First-principles data

Within r2SCAN+rVV10, TaPd<sub>2</sub>Se<sub>4</sub> in Pnnm is found to have a formation enthalpy of -0.62 eV/atom.
Within r2SCAN+rVV10, Au<sub>2</sub>VSb in C2/m is found to have a formation enthalpy of 0.18 eV/atom.